Simulation summary

clean monoclinic HfO2(001) surface, surface Hf atom (bonded to 6 O; 0.9 Å below the adsorbate-free surface's top heavy atom) beside reacted SiH4 (split into SiH3 (on Hf and O) and H (on Hf)), adsorption density 0.95 nm⁻² by PBEsol ΔSCF on r2SCAN+rVV10 geometries (remark: its lab check passed, but had no case like this; the surface is metastable, as it has a lower form; other products may be lower; less sure for a transition metal in a compound) → Hf 4f7/2 relative binding energy (substrate line set to zero) 0.02 eV
(10-10) surface of β-Si3N4 with NH2 and NH coverages of 4.5 and 4.5 nm⁻², Hf atom (in C6H18HfN3; bonded to 3 N, and to 2 N of the surface) of the adsorbed product of the step N-H* + Hf(NMe2)4 → N-Hf(NMe2)3* + HNMe2, adsorption density 0.76 nm⁻² by r2SCAN ΔSCF on r2SCAN+rVV10 geometries (remark: not checked against measurements; the product may have lower forms; less sure for a transition metal in a compound) → Hf 4f7/2 binding energy shift relative to Hf bonded to 4 N in gas-phase Hf(NMe2)4 -0.93 eV, initial-state part of the Hf 4f7/2 shift (relative to Hf bonded to 4 N in gaseous Hf(NMe2)4) -0.12 eV, final-state (screening) part of the Hf 4f7/2 shift (relative to Hf bonded to 4 N in gaseous Hf(NMe2)4) -0.81 eV
CH3-terminated amorphous SiO2 (4.1 Si-CH3 nm⁻²), Hf atom (bonded to 4 O, and to O of the surface) of intact adsorbed Hf(OMe)4, adsorption density 0.69 nm⁻² by HSE06 ΔSCF on r2SCAN+rVV10 geometries (remark: not checked against measurements; one small patch, and a learned potential made the glass; less sure for a transition metal in a compound) → core-level Hf 4f7/2 binding-energy shift (relative to Hf bonded to 4 O in gaseous Hf(OMe)4) -0.05 eV
AlN(0001), with OH on three in four of the top Al atoms and H2O on the rest, Hf atom (bonded to 4 Cl, and to 3 O of the surface) of intact adsorbed HfCl4, coverage 1.00 per nm² by HSE06 ΔSCF on r2SCAN+rVV10 geometries (remark: not checked against measurements; the slab has an unscreened polarization field; the surface is metastable, as it has a lower form; at best metastable, as a reacted form is lower; a bond of the surface opens; less sure for a transition metal in a compound) → Hf 4f7/2 binding energy shift relative to Hf bonded to 4 Cl in gas-phase HfCl4 -2.40 eV
InGaZnO4 (amorphous, 6.9 surface OH per nm²), Hf atom (in C6H18HfN3; bonded to 3 N, and to 2 O of the surface) of the adsorbed product of the step O-H* + Hf(NMe2)4 → O-Hf(NMe2)3* + HNMe2, adsorption density 0.86 nm⁻² by r2SCAN ΔSCF on r2SCAN+rVV10 geometries (remark: not checked against measurements; one small patch, and a learned potential made the glass; the surface is metastable, as it has a lower form; the product may have lower forms; less sure for a transition metal in a compound) → Hf 4f7/2 binding energy shift relative to Hf bonded to 4 N in gas-phase Hf(NMe2)4 0.07 eV, initial-state part of the Hf 4f7/2 shift (relative to Hf bonded to 4 N in gaseous Hf(NMe2)4) 0.79 eV, final-state (screening) part of the Hf 4f7/2 shift (relative to Hf bonded to 4 N in gaseous Hf(NMe2)4) -0.72 eV
La2O3(0001) (hexagonal, hydroxylated, 10.0 OH/nm²), Hf atom (in Cl3Hf; bonded to 3 Cl, and to 3 O of the surface) of the adsorbed product of the step O-H* + HfCl4 → O-HfCl3* + HCl, adsorption density 0.83 nm⁻² by r2SCAN ΔSCF on r2SCAN+rVV10 geometries (remark: not checked against measurements; one of several forms of this termination; the surface is metastable, as it has a lower form; the product may have lower forms; a little less sure, as it converged slowly; less sure for a transition metal in a compound) → Hf 4f7/2 binding energy shift relative to Hf bonded to 4 Cl in gas-phase HfCl4 -4.03 eV, final-state effect on the Hf 4f7/2 core-electron binding energy shift from Hf bonded to 4 Cl in gaseous HfCl4 -1.12 eV
TiN(111) slab capped by a complete O plane in place of the next N plane, with one O–H bond per three capping O atoms, Hf atom (bonded to 4 Cl, and to O of the surface) of intact adsorbed HfCl4, adsorption density 1.08 nm⁻² by r2SCAN ΔSCF on r2SCAN+rVV10 geometries (remark: not checked against measurements; an idealized termination; less sure for a transition metal in a compound) → Hf 4f7/2 BE shift from Hf with 4 bonded Cl neighbors in HfCl4 vapor (WF of the adsorbate-free surface added) -3.88 eV, initial-state Hf 4f7/2 CLS vs Hf bonded to 4 Cl in HfCl4(g), after adding Φ of the adsorbate-free surface -1.75 eV, Hf 4f7/2 binding-energy shift due to final-state effects, relative to hafnium bonded to 4 chlorine atoms in gaseous HfCl4, after adding the work function of the surface without adsorbates -2.13 eV
clean (111) surface of rhodium, Hf atom (bonded to 4 Cl, and to 3 Rh of the surface) of intact adsorbed HfCl4, adsorption density 1.01 nm⁻² by RPBE ΔSCF on r2SCAN+rVV10 geometries (remark: not checked against measurements; less sure for a transition metal in a compound) → Hf 4f7/2 BE shift from Hf with 4 bonded Cl neighbors in HfCl4 vapor (WF of the adsorbate-free surface added) -3.46 eV
clean RuAl(110), Hf atom (bonded to 4 I, and to 2 Ru and 2 Al of the surface) of intact adsorbed HfI4, adsorption density 1.00 nm⁻² by r2SCAN ΔSCF on r2SCAN+rVV10 geometries (remark: not checked against measurements; partly dissociated, with a bond stretched by over 18%; less sure for a transition metal in a compound) → Hf 4f7/2 BE shift from Hf with 4 bonded I neighbors in HfI4 vapor (WF of the adsorbate-free surface added) -3.15 eV, initial-state Hf 4f7/2 CLS vs Hf bonded to 4 I in HfI4(g), after adding Φ of the adsorbate-free surface -0.78 eV, Hf 4f7/2 binding-energy shift due to final-state effects, relative to hafnium bonded to 4 iodine atoms in gaseous HfI4, after adding the work function of the surface without adsorbates -2.37 eV
hydroxylated α-Al2O3(0001) surface with 15.3 bridging OH groups per nm², Hf atom (in C9H24HfN3; bonded to 3 N, and to 3 O of the surface) of the adsorbed product of the step O-H* + Hf(NEtMe)4 → O-Hf(NEtMe)3* + HNEtMe, adsorption density 0.73 nm⁻² by r2SCAN ΔSCF on r2SCAN+rVV10 geometries (remark: not checked against measurements; the product may have lower forms; less sure for a transition metal in a compound) → Hf 4f7/2 core-level shift (CLS) referenced to Hf coordinated by 4 N in the free Hf(NEtMe)4 molecule -0.97 eV, initial-state part of the Hf 4f7/2 shift (relative to Hf bonded to 4 N in gaseous Hf(NEtMe)4) -0.32 eV, final-state (screening) part of the Hf 4f7/2 shift (relative to Hf bonded to 4 N in gaseous Hf(NEtMe)4) -0.65 eV
Si(100)-(2×1), with one OH and one H on each dimer, and every OH on the same side of the row, Hf atom (in C6H16HfN2; bonded to 2 N, and to 2 O of the surface) of the adsorbed product of the step O-H* + O-Hf(NEtMe)3* → (O)2Hf(NEtMe)2* + HNEtMe (earlier: Hf(NEtMe)4 binds at O-H and loses NEtMe as HNEtMe), coverage 0.85 per nm² by PBEsol ΔSCF on r2SCAN+rVV10 geometries (remark: not checked against measurements; the product may have lower forms; less sure, as electrons probably drifted into a level that the hole pulls down; less sure for a transition metal in a compound) → Hf 4f7/2 core-level shift (CLS) referenced to Hf coordinated by 4 N in the free Hf(NEtMe)4 molecule 0.08 eV